orthorhombic CuO6Ti2Y (space group Pmn2_1, No. 31) by PBEsol → formation energy from the elements -2.85 eV/atom
tetragonal CrO6Sr2Zr (space group P4/mmm, No. 123) by PBE (remark: doubtful: it includes the strain energy of another functional's geometry) → formation energy from the elements -2.78 eV/atom
SbAlPAs (space group Pmn21) by B3LYP → theoretical band-gap energy 0.00 eV
tetragonal BiCo2Ho5 (space group I4/mcm, No. 140) by PBE → formation energy from the elements -0.36 eV/atom
CoAg2Al3 (space group P3m1), -3% uniaxial strain along [1-100], other dimensions held by PBE → mean nearest-neighbour distance 2.604 Å, minimum distance from Al to its nearest neighbors 2.419 Å, longest center-to-vertex distance in the Al coordination polyhedron 2.886 Å
GeSiN2O (space group P21), +0.75% biaxial strain in the (010) plane by MACE-MPA-0 (machine-learned potential) → volume 13.4 Å^3/atom
tetragonal GeIrRuSi (space group P4mm, No. 99) by LDA → density of electronic states g(E) within roughly 0.2 eV on either side of the Fermi level 0.506 states/eV per atom, mean Fermi speed 4.686 10⁵ m/s
trigonal CrMoN2 (space group P-3m1, No. 164) by SevenNet-l3i5 (machine-learned potential) → volume 9.5 Å^3/atom
rhombohedral Al2LaO6Y (space group R32, No. 155), uniaxial [11-20] strain of +3.6%, laterally clamped by PBEsol (remark: doubtful: the cells may differ in a second way, such as a distortion that only some of them made, so their differences needn't come from the stated change) → lowest optical phonon frequency at Γ (imaginary shown as negative) -85.49 1/cm, ⟨ε_∞⟩ 4.508
rhombohedral NiO (space group R-3m, No. 166), (11-20)-plane biaxial strain: -1.2% by rigid-ion Morse (force field) → energy difference ΔE with respect to the unstrained lattice 3.282 meV/atom, direction-averaged in-plane stress σ_ip (positive for tension) -4.850 GPa
rhombohedral ordered Cd0.6Hg0.4Te (space group R3m, No. 160), at p = 1 GPa by Stillinger-Weber (force field) → volume 33.1 Å^3/atom
monoclinic Cd6SSe2Te3 (space group C2/m, No. 12) by PET-OMat-S (machine-learned potential) → G_VRH 22.61 GPa, polycrystalline Young's modulus (Hill) 59.24 GPa
orthorhombic ordered Ba0.5Sr0.5ZrO3 (space group Imm2, No. 44) by r2SCAN → theoretical minimum direct band gap 4.050 eV
TaNbSb2 (space group P1), Imm2 order by PBEsol → lattice parameter along the a axis 3.691 Å, lattice constant b 3.699 Å, c-axis length 6.599 Å, ρ_calc 10.38 g/cm³, mean nearest-neighbour distance 2.772 Å
tetragonal AlBaFS2 (space group P4/mmm, No. 123) by LDA → bulk modulus 85 GPa
rhombohedral ordered W0.5Mo0.5S2 (space group R3m, No. 160) by GFN1-xTB (tight binding) (remark: doubtful: it relaxed to a cell whose proportions differ from the given one's by over 8%) → volume 17.2 Å^3/atom
ZrTi2PtSi4 (space group Pm), -1.5% biaxial strain in the (001) plane by PBEsol → volume 15.4 Å^3/atom
trigonal Cu2GaO4Sc (space group P-3m1, No. 164) by PBEsol → volume 11.7 Å^3/atom
cubic ordered SnHf0.5Zr0.5O3 (space group Fm-3m, No. 225), lattice parameters set to Sn2HfTiO6 values by r2SCAN → theoretical minimum direct band gap 2.047 eV
BN, free-standing 2D crystal, isotropic in-plane strain of +1% by GFN1-xTB (tight binding) → lowest optical phonon frequency at Γ (imaginary shown as negative) 703.7 1/cm
monoclinic ordered Sc0.5In0.5N (space group P2/m, No. 10) by PBEsol → m_e* 0.46 m₀
O4TiV, free-standing 2D crystal by PBEsol → mean nearest-neighbour distance 1.940 Å, thickness t measured between outermost atomic centres 1.949 Å, lattice parameter along the a axis 2.915 Å, lattice constant b 5.084 Å, O-site bond length averaged over the 3 nearest neighbours 1.948 Å
trigonal NbSe3TeW (space group P3m1, No. 156), (0001)-plane biaxial strain: -1% by rev-vdW-DF2 → lattice parameter along the a axis 3.401 Å, c-axis length 13.16 Å, ρ_calc 8.074 g/cm³, mean nearest-neighbour distance 2.604 Å, minimum distance from Te to its nearest neighbors 2.728 Å, longest center-to-vertex distance in the Te coordination polyhedron 2.728 Å
trigonal MoN2Nb (space group P-3m1, No. 164), at p = 15 GPa by LDA → volume change -3.718 %
tetragonal LaNi2Sn2 (space group I4/mmm, No. 139) by PBEsol → ρ_calc 8.107 g/cm³, mean nearest-neighbour distance 2.675 Å, lattice parameter along the a axis 4.428 Å, c-axis length 10.31 Å, Sn-site bond length averaged over the 5 nearest neighbours 2.567 Å; vs lab value: a = 4.461, c = 10.19 Å (CeAl2Ga2 type)
monoclinic CaCd2Mg2Se6Zn (space group Cm, No. 8) by PBEsol → bulk modulus 47 GPa
orthorhombic Bi2O6W (space group Cmce, No. 64) by r2SCAN (remark: doubtful) → orientationally averaged effective hole mass (harmonic average) 1.912 m₀
cubic AlCr3N (space group Pm-3m, No. 221) by PBEsol → lowest optical phonon frequency at Γ (imaginary shown as negative) 145.9 1/cm
tetragonal AgHgNaTe2 (space group P-4m2, No. 115) by PBEsol (remark: without LO-TO splitting) → highest phonon wavenumber at q = 0 (without LO–TO splitting) 199 1/cm
NaLi2H3 (space group P-3m1), +1% uniaxial strain along [11-20] by PBE+D4 → theoretical minimum direct band gap 3.840 eV
HfSSe, free-standing 2D crystal by PBEsol → lowest optical phonon frequency at Γ (imaginary shown as negative) 110.2 1/cm
rhombohedral LiS2Sb (space group R-3m, No. 166), uniaxial strain ∥ [11-20]: -1% by PBEsol+D3 → energy difference ΔE with respect to the unstrained lattice 0.554 meV/atom, uniaxial stress (tension positive) -0.929 GPa